DFT results

Formula, System, Theory, Remark, "E − E_bulk(rutile, P42/mnm) [meV per cation]", Energy of the parent bulk crystal relative to bulk rutile (P42/mnm) [meV per cation]
free-standing (001)-cut slab of Pbca TiO2 (brookite) containing 4 layers of metal atoms, "bare slab, Miller indices for a 9.2 × 5.4 × 5.1 Å cell", r²SCAN+rVV10, not checked against measurements; these methods wrongly put other TiO2 phases below rutile, 527.4, -15.8